Simulation summary

B at the Σ3 (112)[1-10] symmetric tilt grain boundary (coherent twin) in bcc Mo, interstitial, 1.37 solute atoms per nm²
functional: LAK + Landauer transport
remark: the same calculation in r2SCAN missed its lab check on pure metals' clean boundaries; may not be converged
additional specific resistance due to the solute: 0.031 fΩ m²
area-normalized resistance: 0.707 fΩ m²
average electron reflection coefficient: 44.9 %
area-normalised Landauer conductance, G/A: 0.6351 ×10¹⁵ S/m²